Simulation summary

[transition-state theory on rev-vdW-DF2//r²SCAN+rVV10] β-Si3N4(0001) with 6.0 OH and 6.0 NH per nm², carrying the product of O-H* + Mo(NtBu)2(NMe2)2 → O-Mo(NtBu)2(NMe2)* + HNMe2, reaction Mo(NtBu)2(NMe2)* + H2 → MoH(NtBu)2* + HNMe2, 10 Pa gas pressure, 1.50 nm² cell (remark: not checked against measurements; the adsorbed and transition states count from slightly different forms of the surface; the precursor's own reaction is doubtful; the reference surface relaxed to a lower form; the slab has a lower form): activation energy for reaction out of the adsorbed state from the Arrhenius equation at 250 °C = 1.50 eV, log10 of the forward rate constant from the adsorbed state (s⁻¹) at 250 °C = -4.0